DFT results

Q: What does DFT (LDA) give for In$_3$Cs$_3$As$_2$ (No. 166) (remark: doubtful: it includes the strain energy of another functional's geometry)?
A: The energy of formation is -0.17 eV/atom.

Task: estimate the DFT (LDA) result for Pt$_5$PdFe$_3$Mn (No. 25) (remark: not the ground state).
Answer: net moment 1.35 μB/atom

Task: estimate the MACE-MPA-0 (machine-learned potential) result for AlNi$_2$B$_2$ (No. 65) (remark: without LO-TO splitting).
Answer: top optical phonon 820 cm-1

Q: What does DFT-r2SCAN give for SrBaH$_2$Br$_4$ (No. 6)?
A: The volume is 28.5 Å³/atom.

Q: What does HSE06+D3 give for Ga2TeS (P-6m2) (P3m1 order with 0% unlike pairs)?
A: The volume is 26.3 Å³/atom.

Q: What does DFT-r2SCAN give for Ir$_3$Ge$_4$ (No. 166)?
A: The energy of formation is -0.26 eV/atom.

Task: estimate the PET-OMat-S (machine-learned potential) result for PbPd$_2$ (No. 194).
Answer: elastic constant C44 6.48 GPa, Poisson's ratio (Hill average) 0.443, longitudinal speed of sound in a polycrystal 3.213 km/s, transverse speed of sound in a polycrystal 1.031 km/s and elastic Debye temperature 131.9 K

Task: estimate the DFT-PBEsol result for anti-CdCl2-type Cs2O (R-3m) (+1.5% biaxial strain in the (0001) plane).
Answer: lowest optical phonon at the zone centre (negative if imaginary) 51.51 cm⁻¹, mean electronic relative permittivity 4.590 and long-wavelength refractive index (mean over directions) 2.142

Task: estimate the DFT-PBEsol result for Al$_7$As$_5$Sb$_2$ (No. 160).
Answer: energy of formation -0.31 eV/atom

Task: estimate the DFT-r2SCAN result for Zn$_2$Au$_2$Pb$_3$P$_4$ (No. 164).
Answer: energy of formation -0.10 eV/atom

Q: What does DFT-r2SCAN give for HgPb$_5$S$_3$Te$_3$ (No. 156)?
A: The volume is 29.8 Å³/atom.

Q: What does DFT-PBEsol give for PdScAs$_2$ (No. 129)?
A: The energy of formation is -0.82 eV/atom.

Task: estimate the DFT-r2SCAN result for Ga$_2$SbNAs$_2$ (No. 156) (using the Ga$_2$AlNAs$_2$ cell parameters).
Answer: density of states within about 0.4 eV of the Fermi level 0.356 states/eV per atom

Task: estimate the DFT-PBEsol result for zincblende cobalt mononitride (+2% (110) biaxial strain).
Answer: theoretical band gap 0.00 eV

Q: What does vdW-DF-cx give for Co4Ni (Immm) (+2% biaxial strain in the (100) plane)?
A: The density of states within about 0.2 eV of the Fermi level is 1.126 states/eV per atom, the spin polarisation near the Fermi level is -72.20 % and the largest spin moment on one atom is 1.617 μB.

Task: estimate the DFT-PBEsol result for CrTi$_2$N$_3$ (No. 139) (-2.25% biaxial (001) strain at constant perpendicular cell length).
Answer: net moment 0.31 μB/atom

Q: What does DFT-HSE06 give for Mg$_2$PbSeTe$_2$ (No. 8) (using the PbCd$_2$SeTe$_2$ cell parameters)?
A: The theoretical smallest direct gap is 2.646 eV.

Q: What does TM give for YYbO$_4$ (No. 8) (remark: doubtful)?
A: The hole mass (harmonic mean over directions) is 1.978 m_e.

Task: estimate the GAM result for PdHf$_3$O (No. 63).
Answer: density of states within about 0.2 eV of the Fermi level 0.546 states/eV per atom

Q: What does DFT-r2SCAN give for MoP (P63/mmc)?
A: The density of states within about 0.4 eV of the Fermi level is 0.410 states/eV per atom, the shear modulus (Hill average) is 153.6 GPa, the Young's modulus (Hill average) is 375.9 GPa, the Poisson's ratio (Hill average) is 0.223, the longitudinal speed of sound in a polycrystal is 7.687 km/s and the transverse speed of sound in a polycrystal is 4.589 km/s.

Q: What does PET-MAD-S 1.6 (machine-learned potential) give for GaSb (Fm-3m)?
A: The longitudinal speed of sound in a polycrystal is 3.548 km/s, the transverse speed of sound in a polycrystal is 1.826 km/s and the elastic Debye temperature is 212.2 K.
Measurements on GaSb (F-43m) find a longitudinal speed of sound of 4.3 km/s and a transverse speed of sound of 2.52 km/s. Measurements on GaSb (cubic, F-43m) find a Debye temperature of 269 K (300 K).

Q: What does DD-r2SCANH give for C20H14F4O4 (P-1) (at 1 GPa)?
A: The theoretical band gap is 4.84 eV.

Q: What does OFR2 give for ZrHfB$_4$ (No. 191)?
A: The density of states within about 0.2 eV of the Fermi level is 0.103 states/eV per atom.

Task: estimate the PET-OMat-S (machine-learned potential) result for Sc4GaC2Bi (P-6m2).
Answer: lowest optical phonon at the zone centre (negative if imaginary) 55.12 cm⁻¹